Simulation summary

At the r2SCAN+rVV10 level, a gain peak (mostly the symmetric C-H stretch of CH2 bonded to two C) in the infrared difference spectrum (after less before, reacting groups only, field normal to the surface, 20 cm-1 line width) of the step O-H* + SiMe3(NC4H8) → O-SiMe2(NC4H8)* + CH4 on α-cristobalite SiO2(101) slab bearing 4.9 single silanols (≡Si-OH) per square nanometer of surface (1.6 nm² per periodic cell) (remark: such values missed their lab check in r2SCAN+rVV10; the product may have lower forms) shows a harmonic frequency of 3049 cm^-1. At the r2SCAN+rVV10 level, the band of the bend of OH bonded to two Zn (mixed with the bend of OH bonded to Ga; the higher in wavenumber of 2 such; one mode per cell) at the reacting site before the step O-H* + O-SiH2(NEt2)* → (O)2SiH2* + HNEt2 (earlier: SiH2(NEt2)2 binds at O-H and loses NEt2 as HNEt2) on amorphous InGaZnO4 slab bearing 6.9 OH per square nanometer of surface (1.2 nm² per periodic cell) (remark: such values missed their lab check in r2SCAN+rVV10; one small patch, and a learned potential made the glass) shows a harmonic frequency of 884 cm^-1 and a harmonic frequency with H replaced by D of 658 cm^-1. At the DFT (PBEsol) level, the band of the skeletal bend at C bonded to three C and Ru (2 modes per cell) at the reacting site after the step O-H* + Ru(EtCp)(dmpd) → O-Ru(EtCp)* + Hdmpd (dmpd = 2,4-dimethylpentadienyl) on hydroxylated monoclinic HfO2(-111), with 2.3 terminal OH and 2.3 bridging OH per nm² (1.3 nm² cell) (remark: such values missed their lab check in r2SCAN+rVV10; the product may have lower forms) shows an ω_harm (intensity-weighted mean) of 606 cm^-1. According to r2SCAN+rVV10, the band of the La-O stretch of O bonded to La and Mo (mixed with the antisymmetric La-O stretch of O bonded to three La and Mo; the lower in wavenumber of 2 such; 2 modes per cell) at the reacting site after the step MoO2Cl2 → MoO2Cl* + Cl* on clean hexagonal La2O3(0001) (1.2 nm² per periodic cell) (remark: such values missed their lab check in r2SCAN+rVV10; the product may have lower forms) has an ω_harm (intensity-weighted mean) of 323 cm^-1. According to r2SCAN+rVV10, the band of the bend of CH bonded to two C and two Mo (mixed with the C-C stretch of CH bonded to two C and two Mo; the highest in wavenumber of 5 such; one mode per cell) at the reacting site after the step C5H5* → C5H4* + H* (earlier: Cp is adsorbed alone) on clean Mo(110) (1.1 nm² per periodic cell) (remark: such values missed their lab check in r2SCAN+rVV10; the product may have lower forms) has a harmonic frequency of 1124 cm^-1 and a harmonic frequency with H replaced by D of 907 cm^-1. According to DFT (PBEsol), the band of the antisymmetric deformation of CH3 bonded to Si (6 modes per cell) at the reacting site after the step O-H* + SiMe3(NMe2) → O-SiMe3* + HNMe2 on AlN(10-10) with all Al on-top sites singly occupied by OH and all N on-top sites by H (0.9 nm² per periodic cell) (remark: the product may have lower forms) has an ω_harm (intensity-weighted mean) of 1396 cm^-1. According to rev-vdW-DF2, the band of the twist of BH2 bonded to two Ge (mixed with the wag of H bonded to B and Ge; one mode per cell) at the reacting site after the step B2H6(g) → BH3* + BH3(g) (at two bonded surface atoms (bare Ge and bare Ge)) on Si(110) slab with H atoms on the remaining surface sites (1.3 nm² per periodic cell) (remark: the product may have lower forms) has a harmonic frequency of 945 cm^-1. At the DFT (PBEsol) level, the band of the wag of CH2 bonded to two C (mixed with the bend of CH bonded to two C and Ru; C-C stretch of CH bonded to two C and Ru; one mode per cell) at the reacting site after the step O-H* + Ru(EtCp)2 → O-Ru(EtCp)* + EtCpH on hydroxylated α-Al2O3(0001) with a bridging OH density of 15.3 nm⁻² (1.4 nm² per periodic cell) (remark: such values missed their lab check in r2SCAN+rVV10; the product may have lower forms) shows a harmonic frequency of 1289 cm^-1. According to RPBE at r2SCAN's lattice, a silicon–oxygen defect pair (Si(Hf)–O(i)) in ordered Hf0.5Zr0.5O2 in #7 (polar orthorhombic phase, Hf and Zr in alternate (001) planes, charge -2, at a 3-fold site of O, C1 symmetry, local vibrational mode: the 3rd highest of 3 found about its light atoms, mostly of atoms other than the defect's O and Si) (remark: its lab check passed, but had no case like this; may lie within the host's longitudinal optical band) has a harmonic vibrational frequency of 807 cm^-1. At the DFT (PBEsol) level, the band of the C-C stretch of CH3 bonded to C (mixed with the rock of CH3 bonded to C; the higher in wavenumber of 2 such; one mode per cell) at the reacting site after the step AlMe2(OiPr) → AlMe(OiPr)* + Me* on clean Ru(0001) (1.0 nm² per periodic cell) (remark: such values missed their lab check in r2SCAN+rVV10; the product may have lower forms) shows a harmonic frequency of 1119 cm^-1. At the rev-vdW-DF2 level, the band of the symmetric Ru-O stretch of O bonded to Ir and Ru (one mode per cell) at the reacting site after the step RuO4 → RuO3* + O* on clean Ir(111) (1.0 nm² per periodic cell) (remark: such values missed their lab check in r2SCAN+rVV10; the product may have lower forms) shows a harmonic frequency of 674 cm^-1. According to rev-vdW-DF2, the band of the skeletal bend at Ge bonded to three Ge and N (one mode per cell) at the reacting site after the step Hf(NEtMe)4 → Hf(NEtMe)3* + NEtMe* on bare Ge(100), with buckled dimers (p(2×2)) (1.3 nm² cell) (remark: the product may have lower forms) has a harmonic frequency of 304 cm^-1.